unmodified ruthenium (0001), ordered monolayer of the carboxylic acid C13H26O2 (R-COOH → RCOO* + ½ H2, R = dodecyl), molecular coverage 5.29 nm⁻², 1 per periodic cell by rev-vdW-DF2 (remark: this kind of calculation missed its lab check; such changes were mostly too negative) => change in work function on coating -1.91 eV
α-cristobalite SiO2(101) surface with 4.9 single silanols/nm², etch step (*O)3SiF + COF2(g) → (*O)2SiF2 + *OCOF (COF2 breaking the Si-O back bond), 1.63 nm² surface cell by transition-state theory on HSE06-D3(BJ)//r2SCAN+rVV10 (remark: r2SCAN+rVV10 missed its lab check on barriers) => log10 of the rate of crossing the barrier in s⁻¹ (from the gas at 1 Torr, per free site, 25 °C) -28.5, log10 of the rate of crossing the barrier in s⁻¹ (from the gas at 1 Torr, per free site, 250 °C) -16.0, log10 of the rate of crossing the barrier in s⁻¹ (from the gas at 1 Torr, per free site, 600 °C) -9.1, log10 of the rate constant of crossing the barrier in s⁻¹ (from the adsorbed state, 25 °C) -23.9, log10 of the rate constant of crossing the barrier in s⁻¹ (from the adsorbed state, 250 °C) -8.8, log10 of the rate constant of crossing the barrier in s⁻¹ (from the adsorbed state, 600 °C) -0.7
(1 0 2)-oriented Rh2Si surface [Pnma], outer planes as cut: Rh/Rh/Rh/Rh at depths of 0.0/0.1/0.3/0.7 Å, axes: 5.5 × 3.9 × 7.4 Å by r2SCAN+rVV10//rev-vdW-DF2 (remark: not checked against measurements) => work function 4.61 eV
zinc-blende BP, silicon interstitial (Si_i), defect conc. 1E20/cm³, charge 0 by PBEsol (partly with r2SCAN force constants) + T-matrix and Boltzmann transport (remark: the same calculation in r2SCAN missed its lab check; from a small supercell, whose images affect the defect strongly) => reduction of the lattice thermal conductivity at 300 K 65 %, added thermal resistivity at 300 K 3.8 m K/kW
InGaZnO4 (amorphous, quench rate = 270 K/ps), In atom (bonded to 6 O; 3.46 Å from the defect) at interstitial H (charge -1; as H on metal; nearest metals Zn at 1.7 Å, Zn at 1.7 Å, Zn at 2.4 Å, Zn at 2.5 Å and Zn at 3.0 Å) by LAK on r2SCAN geometries (remark: such values missed their lab check, which had only other elements; a learned potential made the glass; usually not the lowest form at this charge) => quadrupole coupling C_Q of ¹¹⁵In -199 MHz
Mo(cyclo[CCHCHCHCHCH])(CO)3 adsorbed on Mo(110) by optB88-vdW//rev-vdW-DF2 (remark: the same calculation in rev-vdW-DF2 missed its lab check) => formation energy (against Mo(s), CH4(g), H2O(g) and H2(g)) 7.38 eV
Pd2B [Pnnm] by RPBE + Boltzmann transport (remark: the same calculation in r2SCAN missed its lab check) => phonon-limited resistivity at 295 K (along a) 10.8 μΩ cm, phonon-limited resistivity at 295 K (along b) 8.06 μΩ cm, phonon-limited resistivity at 295 K (along c) 23.6 μΩ cm, phonon-limited resistivity at 295 K (averaged over directions) 11.6 μΩ cm
β-Si3N4 [P63/m], C on N's site next to Mg on Si's site, charge -1, on the N site with 3 Si at 1.73 Å, atom: Si with 3 N at 1.73 to 1.76 Å and 1 C at 1.82 Å, 1.8 Å from the defect by HSE06 ΔSCF on r2SCAN geometries (remark: such values missed their lab check; the frozen core may make Si's shifts 10 to 20% too large) => core-level Si 2p binding-energy shift (relative to the perfect crystal) -0.90 eV
a-HfO2 with an OH site density of 6.7 sites/nm², tricarbonyl(trimethylenemethane)ruthenium adsorbed on a full inhibitor layer of aniline (bound by aniline + OH* → C6H6N* + H2O; 4.2 per nm²), less one molecule per cell,, 1.19 nm² supercell by ωB97M-V//r2SCAN+rVV10 (remark: not checked against measurements; one patch of a glass that a learned potential made) => molecular adsorption energy (negative if bound) -0.69 eV
chlorine-covered silicon (001)-2×1 surface containing rebonded SB steps, reaction PH3(g) + Cl* → PH2* + HCl(g) (exchange with a surface group; the two bonds swap partners) at a surface Si atom that is rebonded to a step, 4.73 nm² surface cell by RPBE//r2SCAN+rVV10 (remark: not checked against measurements; includes a rearrangement after desorption) => desorption energy of the gaseous product -0.81 eV
a-In2O3, In atom (bonded to 5 O at 2.07 to 2.34 Å), defect-free, melt-quenched sample 1 by r2SCAN with semicore states (remark: such values missed their lab check, which had only other elements; a learned potential made the glass) => quadrupole coupling C_Q of ¹¹⁵In -167 MHz
Si2H6 adsorbate on a bare m-ZrO2(-111) slab, molecular adsorption, coverage 0.75 nm⁻² by r2SCAN+rVV10 (remark: at best metastable, as a reacted form is lower in r2SCAN+rVV10) => deformation energy of the surface 0.94 eV, deformation energy of the adsorbate 1.59 eV, interaction energy of the deformed adsorbate and surface -3.54 eV, nonlocal dispersion term of the adsorption energy -0.39 eV
amorphous multicomponent oxide with In, Ga and Zn cations in a mole ratio of 10:1:1, O atom (bonded to 3 In at 2.06 to 2.18 Å) (the higher in coupling of 2 such), defect-free, melt-quenched sample 1 by HSE06 on r2SCAN geometries (remark: such values missed their lab check; a learned potential made the glass) => quadrupole coupling C_Q of ¹⁷O 6.29 MHz
bare α-Al2O3(0001), ordered monolayer of the carboxylic acid C11H5F17O2 (R-COOH → RCOO* + H*, R = 1H,1H,2H,2H-perfluorodecyl, H* on a surface anion) by r2SCAN+rVV10 on rev-vdW-DF2 geometries (remark: not checked against measurements; a small difference, which magnifies errors; at one density or more, a surface atom has sunk, which raises the work function, and another form may be as low) => reaction energy per added molecule (on going from 2.04 to 2.56 per nm², negative if favourable) -2.3 eV
thermal ALD of Rh on Rh(111) from Rh(EtCp)(cod), then N2H4, doses: 10 Pa for 2 s then 100 Pa for 10 s, with 5 s purges, cod: 1,5-cyclooctadiene by a mean-field microkinetic model on optB88-vdW//rev-vdW-DF2 (worse than guessing on published processes) (remark: this model missed its lab check; the model has no sink for the precursor's carbon, so any that stays limits growth; no growth of Rh, with solid C favoured; that may be false, as this functional puts deposition too far uphill) => net Rh growth per cycle (100 °C) 0.00 atoms/nm², net Rh growth per cycle (200 °C) 0.00 atoms/nm², net Rh growth per cycle (300 °C) 0.00 atoms/nm²
MgIr2 [P63/mmc], r2SCAN structure by PBEsol + Boltzmann transport with a constant mean free path (remark: the same calculation in r2SCAN missed its lab check) => apparent carrier density from the size of the mean Hall coefficient at 295 K 2.50 ×10²² cm⁻³, Hall mobility at 295 K per nm of mean free path 2.27 cm²/(V s)
Sr on free-standing graphene with an O_4 divacancy (O substituting rim carbons) by r2SCAN+rVV10 (remark: this method missed its lab check; the highest hop lies on one face, not in the crossing) => energy relative to the free atom (at the transition state for passing through) -1.16 eV, energy relative to bulk Sr (at the transition state for passing through) 0.82 eV, energy relative to an adatom on the pristine sheet (at the transition state for passing through) 0.10 eV
MoO(HCl)(NH2)Cl2 adsorbed on Mo/N-terminated β-Mo2N(001) by rev-vdW-DF2 => Mo-N bond length within the adsorbate 2.12 Å, N-H bond length within the adsorbate 1.02 Å, Mo-O bond length within the adsorbate 1.89 Å
Al–Ti co-doped polar o-phase Hf0.5Zr0.5O2 (Pca2_1) with Al on 12.5% and Ti on 6.25% of cation sites, compensated by vacancies on 3.12% of O sites, zero stress, single Hf13Zr13Al4Ti2O62 SQS cell, homogeneous polarization switching with polar and spacer layers interchanged by DFT (PBEsol) (remark: not checked against measurements; a more distorted form of the stress-free polar phase is lower) => switching barrier 30.0 meV per formula unit, energy of the reversed state relative to the start, with the dopants left in place -0.7 meV per formula unit, spontaneous polarization (half the charge switched along c) 40.4 μC/cm²
hydrogen interstitial (H_i) in amorphous In-Zn oxide with In:Zn = 2:1, 168-atom model no. 3 by r2SCAN meta-GGA (remark: a learned potential made the glass; not checked against measurements; the RPA puts such levels lower in energy) => transition level below conduction band (+1/-1, between each charge's most stable site, counting only the hydride at -1) -1.46 eV, transition level below conduction band (+1/-1, between each charge's most stable site) -0.98 eV
interstitial H in amorphous In-Zn oxide (In:Zn = 5:1), 174-atom sample no. 6, Fermi level at the conduction band minimum, against ½H2 by HSE06 (relaxed in HSE06) (remark: a learned potential made the glass; not checked against measurements) => formation energy at the most stable site (charge +1) -1.62 eV, formation energy at the most stable site (charge -1, counting only the hydride at -1) 0.93 eV
gas-phase dissociative electron attachment e⁻ + HMe-amd → CH3NC(CH3)NH + CH3⁻, parent molecule: N,N'-dimethylacetamidine by r2SCAN-D4//ωB97X-D3(BJ) (remark: not checked against measurements) => thermochemical threshold energy at 0 K 3.14 eV
gas-phase dissociative electron attachment e⁻ + W(iPr)F5 → W(iPr)F4⁻ + F by B2GP-PLYP-D3(BJ)//ωB97X-D3(BJ) (remark: not checked against measurements) => thermochemical threshold energy at 0 K 2.44 eV
Al(CH3)2Cl···SiH2 reactant complex on the gas-phase insertion pathway to Al(SiH2Cl)(CH3)2, S = 0 by ωB97X-D3(BJ) => Al-Cl distance (bond that the reaction breaks) 2.11 Å, Al-Cl Mayer bond order (bond that the reaction breaks) 1.17, Al-Si distance (bond that the reaction forms) 2.51 Å, Al-Si Mayer bond order (bond that the reaction forms) 0.47, Si-Cl distance (bond that the reaction forms) 3.92 Å, Si-Cl Mayer bond order (bond that the reaction forms) 0.00